Computed values

With DD-PBE0 on HSE06 geometries, we obtain for silicon-site osmium in alpha-quartz silica in P3₂21 (charge +1, spin 1/2, about C2 symmetry, nucleus: O with 1 Si at 1.67 Å and 1 Os at 1.80 Å, 1.8 Å from the atom with the most spin, mean of 2 alike) an isotropic ¹⁷O hyperfine constant A_iso of -7.46 MHz, an anisotropic ¹⁷O hyperfine coupling constant b (A∥ = a + 2b) of -15.3 MHz, a quadrupolar coupling constant χ of oxygen-17 of -5.63 MHz and a Voronoi spin population of the atom of 0.076 electrons.
With r²SCAN on HSE06 geometries, we obtain for hafnium-site molybdenum in monoclinic hafnium oxide (charge +1, spin 1/2, about C1 symmetry, nucleus: O with 1 Mo at 1.89 Å and 2 Hf at 2.16 to 2.20 Å, 1.89 Å from the atom with the most spin) (remark: in a test radical the isotropic part was over 25% off the all-electron value) an isotropic ¹⁷O hyperfine constant A_iso of 0.29 MHz and an anisotropic ¹⁷O hyperfine coupling constant b (A∥ = a + 2b) of -7.25 MHz.